Simulation summary

Crystal & Symmetry & Functional & Remark & Result \\
\hline
CaLaFeCrO6 & Pc & r2SCAN+U and HSE06 & signs depend on the cell's orientation & e31 component of the piezoelectric stress tensor 0.16 C/m²; e32 component of the piezoelectric stress tensor 0.15 C/m²; e33 component of the piezoelectric stress tensor -0.70 C/m²; e35 component of the piezoelectric stress tensor -0.18 C/m² \\
trigonal LaAlWO6 & #149 & r2SCAN & signs depend on the cell's orientation & e14 component of the piezoelectric stress tensor -0.88 C/m²; e22 component of the piezoelectric stress tensor 0.07 C/m² \\
rhombohedral SnTaV3O12 & #161 & r2SCAN & signs depend on the cell's orientation & e15 component of the piezoelectric stress tensor 0.49 C/m²; e22 component of the piezoelectric stress tensor 0.27 C/m²; e31 component of the piezoelectric stress tensor 0.29 C/m²; e33 component of the piezoelectric stress tensor 0.15 C/m² \\
hexagonal Na3Sr3GaP4 & #186 & r2SCAN+rVV10 and r2SCAN & signs depend on the cell's orientation & e15 component of the piezoelectric stress tensor -0.02 C/m²; e31 component of the piezoelectric stress tensor 0.19 C/m²; e33 component of the piezoelectric stress tensor -0.40 C/m² \\
KNiIO6 & P312 & r2SCAN & signs depend on the cell's orientation & e14 component of the piezoelectric stress tensor -0.04 C/m²; e22 component of the piezoelectric stress tensor -0.25 C/m² \\
tetragonal Ba2Ca2BiAsO & #107 & r2SCAN+rVV10 and r2SCAN & signs depend on the cell's orientation & e15 component of the piezoelectric stress tensor 0.02 C/m²; e31 component of the piezoelectric stress tensor -0.23 C/m²; e33 component of the piezoelectric stress tensor 0.44 C/m² \\
triclinic MgVSiO5 & #1 & r2SCAN+U and HSE06 & signs depend on the cell's orientation & e31 component of the piezoelectric stress tensor 0.51 C/m²; e32 component of the piezoelectric stress tensor 0.46 C/m²; e33 component of the piezoelectric stress tensor 2.28 C/m²; e34 component of the piezoelectric stress tensor -0.57 C/m²; e35 component of the piezoelectric stress tensor -0.89 C/m²; e36 component of the piezoelectric stress tensor 0.59 C/m² \\
rhombohedral ZnAl4As4Se & #160 & r2SCAN & signs depend on the cell's orientation & e15 component of the piezoelectric stress tensor 0.05 C/m²; e22 component of the piezoelectric stress tensor 0.05 C/m²; e31 component of the piezoelectric stress tensor 0.07 C/m²; e33 component of the piezoelectric stress tensor 0.00 C/m² \\
orthorhombic Ba2MoO5 & #33 & r2SCAN & signs depend on the cell's orientation & e15 component of the piezoelectric stress tensor 0.34 C/m²; e24 component of the piezoelectric stress tensor 0.07 C/m²; e31 component of the piezoelectric stress tensor 1.36 C/m²; e32 component of the piezoelectric stress tensor 0.36 C/m²; e33 component of the piezoelectric stress tensor 2.67 C/m² \\
Cu2ZnGeTeS3 & Cm & r2SCAN & signs depend on the cell's orientation & e11 component of the piezoelectric stress tensor 0.04 C/m²; e12 component of the piezoelectric stress tensor -0.01 C/m²; e13 component of the piezoelectric stress tensor -0.04 C/m²; e15 component of the piezoelectric stress tensor 0.04 C/m²; e24 component of the piezoelectric stress tensor 0.04 C/m²; e26 component of the piezoelectric stress tensor 0.00 C/m² \\
AlSiP & R3m & r2SCAN & signs depend on the cell's orientation & e15 component of the piezoelectric stress tensor 0.04 C/m²; e22 component of the piezoelectric stress tensor 0.01 C/m²; e31 component of the piezoelectric stress tensor 0.01 C/m²; e33 component of the piezoelectric stress tensor 0.03 C/m² \\
monoclinic BaCrTeO6 & #5 & r2SCAN and HSE06 & signs depend on the cell's orientation & e34 component of the piezoelectric stress tensor 0.06 C/m²; e36 component of the piezoelectric stress tensor 0.08 C/m² \\
tetragonal Ca4P2Te & #122 & r2SCAN+rVV10 and r2SCAN & signs depend on the cell's orientation & e14 component of the piezoelectric stress tensor 0.29 C/m²; e36 component of the piezoelectric stress tensor 0.30 C/m² \\
monoclinic CuGa5Te8 & #5 & r2SCAN+rVV10 and r2SCAN & signs depend on the cell's orientation & e34 component of the piezoelectric stress tensor 0.02 C/m²; e36 component of the piezoelectric stress tensor 0.03 C/m² \\
trigonal BaFeTeO6 & #149 & r2SCAN+U and HSE06 & signs depend on the cell's orientation & e14 component of the piezoelectric stress tensor -0.09 C/m²; e22 component of the piezoelectric stress tensor -0.52 C/m² \\
trigonal BaB12H12 & #159 & r2SCAN & signs depend on the cell's orientation & e11 component of the piezoelectric stress tensor 0.07 C/m²; e15 component of the piezoelectric stress tensor 0.01 C/m²; e31 component of the piezoelectric stress tensor 0.00 C/m²; e33 component of the piezoelectric stress tensor 0.00 C/m² \\
TeSe5 & C2 & r2SCAN+rVV10 and r2SCAN & signs depend on the cell's orientation & e14 component of the piezoelectric stress tensor -0.01 C/m²; e16 component of the piezoelectric stress tensor 0.50 C/m²; e21 component of the piezoelectric stress tensor 0.48 C/m²; e22 component of the piezoelectric stress tensor -0.99 C/m²; e23 component of the piezoelectric stress tensor -0.17 C/m²; e25 component of the piezoelectric stress tensor 0.17 C/m² \\
trigonal YSiBO5 & #144 & r2SCAN & signs depend on the cell's orientation & e11 component of the piezoelectric stress tensor 0.28 C/m²; e14 component of the piezoelectric stress tensor 0.03 C/m²; e15 component of the piezoelectric stress tensor 0.03 C/m²; e22 component of the piezoelectric stress tensor -0.06 C/m²; e31 component of the piezoelectric stress tensor -0.37 C/m²; e33 component of the piezoelectric stress tensor 0.08 C/m² \\
orthorhombic Ca5TiN4F2 & #38 & r2SCAN & signs depend on the cell's orientation & e15 component of the piezoelectric stress tensor 0.65 C/m²; e24 component of the piezoelectric stress tensor -1.08 C/m²; e31 component of the piezoelectric stress tensor 0.53 C/m²; e32 component of the piezoelectric stress tensor -0.50 C/m²; e33 component of the piezoelectric stress tensor -0.06 C/m² \\
monoclinic Ag2CdSiTe3Se & #8 & r2SCAN+rVV10 and r2SCAN & signs depend on the cell's orientation & e11 component of the piezoelectric stress tensor 0.06 C/m²; e12 component of the piezoelectric stress tensor -0.06 C/m²; e13 component of the piezoelectric stress tensor -0.02 C/m²; e15 component of the piezoelectric stress tensor -0.15 C/m²; e24 component of the piezoelectric stress tensor 0.13 C/m²; e26 component of the piezoelectric stress tensor 0.02 C/m² \\
orthorhombic BaSrZnP2 & #36 & r2SCAN+rVV10 and r2SCAN & signs depend on the cell's orientation & e15 component of the piezoelectric stress tensor 0.14 C/m²; e24 component of the piezoelectric stress tensor 0.47 C/m²; e31 component of the piezoelectric stress tensor 0.11 C/m²; e32 component of the piezoelectric stress tensor 0.81 C/m²; e33 component of the piezoelectric stress tensor -1.37 C/m² \\
orthorhombic BaSi6ON8 & #44 & r2SCAN & signs depend on the cell's orientation & e15 component of the piezoelectric stress tensor 0.55 C/m²; e24 component of the piezoelectric stress tensor -0.31 C/m²; e31 component of the piezoelectric stress tensor 0.89 C/m²; e32 component of the piezoelectric stress tensor -0.53 C/m²; e33 component of the piezoelectric stress tensor 0.67 C/m² \\
tetragonal MgZn3Te4 & #121 & r2SCAN+rVV10 and r2SCAN & signs depend on the cell's orientation & e14 component of the piezoelectric stress tensor -0.01 C/m²; e36 component of the piezoelectric stress tensor 0.00 C/m² \\
orthorhombic ScNbCo2Sb2 & #31 & r2SCAN & signs depend on the cell's orientation & e15 component of the piezoelectric stress tensor 0.66 C/m²; e24 component of the piezoelectric stress tensor -0.48 C/m²; e31 component of the piezoelectric stress tensor 0.69 C/m²; e32 component of the piezoelectric stress tensor -0.46 C/m²; e33 component of the piezoelectric stress tensor 0.13 C/m² \\
trigonal MnInAlF6 & #149 & r2SCAN+U and HSE06 & signs depend on the cell's orientation & e14 component of the piezoelectric stress tensor 0.01 C/m²; e22 component of the piezoelectric stress tensor -0.41 C/m² \\
3R-MoSeS & R3m & r2SCAN+rVV10 and r2SCAN & signs depend on the cell's orientation & e15 component of the piezoelectric stress tensor -0.03 C/m²; e22 component of the piezoelectric stress tensor -0.53 C/m²; e31 component of the piezoelectric stress tensor -0.02 C/m²; e33 component of the piezoelectric stress tensor -0.19 C/m² \\
orthorhombic Sr2GeO4 & #33 & r2SCAN & signs depend on the cell's orientation & e15 component of the piezoelectric stress tensor -0.20 C/m²; e24 component of the piezoelectric stress tensor 0.10 C/m²; e31 component of the piezoelectric stress tensor -0.01 C/m²; e32 component of the piezoelectric stress tensor -0.02 C/m²; e33 component of the piezoelectric stress tensor -0.09 C/m² \\
triclinic ZnInGaTe3S & #1 & r2SCAN+rVV10 and r2SCAN & signs depend on the cell's orientation & e11 component of the piezoelectric stress tensor -0.03 C/m²; e12 component of the piezoelectric stress tensor 0.01 C/m²; e13 component of the piezoelectric stress tensor -0.01 C/m²; e14 component of the piezoelectric stress tensor 0.08 C/m²; e15 component of the piezoelectric stress tensor -0.02 C/m²; e16 component of the piezoelectric stress tensor 0.02 C/m² \\
orthorhombic NaNO2 & #44 & r2SCAN & signs depend on the cell's orientation & e15 component of the piezoelectric stress tensor 0.11 C/m²; e24 component of the piezoelectric stress tensor -0.13 C/m²; e31 component of the piezoelectric stress tensor 0.08 C/m²; e32 component of the piezoelectric stress tensor 0.11 C/m²; e33 component of the piezoelectric stress tensor -0.02 C/m² \\
half-Heusler ScPdSb & - & r2SCAN & signs depend on the cell's orientation & e14 component of the piezoelectric stress tensor 0.15 C/m² \\
triclinic Gd2Ge2O7 & #1 & r2SCAN and HSE06 & signs depend on the cell's orientation & e31 component of the piezoelectric stress tensor -0.32 C/m²; e32 component of the piezoelectric stress tensor 0.12 C/m²; e33 component of the piezoelectric stress tensor -0.01 C/m²; e34 component of the piezoelectric stress tensor 0.21 C/m²; e35 component of the piezoelectric stress tensor -0.11 C/m²; e36 component of the piezoelectric stress tensor 0.12 C/m² \\
TaSeO5 & P1 & r2SCAN & signs depend on the cell's orientation & e31 component of the piezoelectric stress tensor -0.25 C/m²; e32 component of the piezoelectric stress tensor -0.36 C/m²; e33 component of the piezoelectric stress tensor 0.39 C/m²; e34 component of the piezoelectric stress tensor 0.26 C/m²; e35 component of the piezoelectric stress tensor -0.17 C/m²; e36 component of the piezoelectric stress tensor -0.14 C/m² \\